r2SCAN+rVV10 gives a (112̄0)-oriented ordered Mg₀.₅Zn₀.₅S surface (space group P3m1, no. 156) (9.7 Å film) a CBM depth below vacuum of 3.09 eV.
DFT-PBEsol gives a (100)-oriented V₅Mo surface (space group Cmmm, no. 65) (6.3 Å film) a surface formation energy of 2.81 J/m^2.
r2SCAN+SOC predicts that WPt₄Cu₃ (space group I4/mmm, no. 139) has a density of electronic states g(E) within roughly 0.2 eV on either side of the Fermi level of 0.429 states/eV per atom.
MACE-MPA-0 (machine-learned potential) predicts that Ta₃AsP₂ (space group P6̄m2, no. 187) has an atomic volume of 16.0 Å³ per atom.